Simulation summary

DFT (PBEsol) run on α-cristobalite SiO2(101) with 4.9 single silanols per nm², band of the torsion of OH bonded to Si (mixed with the bend of OH bonded to Zr; one mode per cell) at the reacting site before the step Zr-O-H* + Hf(NMe2)4 → Zr-O-Hf(NMe2)3* + HNMe2 (earlier: ZrCl4 binds at O-H and loses Cl as HCl, then H2O replaces the grafted group's Cl with OH, releasing HCl (three times)), 1.6 nm² cell (remark: not checked against measurements; rough, from few k-points) finished: infrared intensity (per cell, summed over both in-plane directions) = 39 km/mol
HSE06 on r2SCAN+rVV10 geometries run on isolated slab with 8 metal-atom layers built from bulk ferroelectric Pca21 HfO2 in the (011) orientation, in-plane lattice biaxially strained by +1.5%, c is the polar axis, negative face decorated with H⁺ and positive face with OH⁻, each at 1 per 38 Å² (remark: not checked against measurements; the bare film is only metastable) finished: energy change from the bare film (per pair of charges put on the faces, taking up H2O, negative if favorable) = -2.435 eV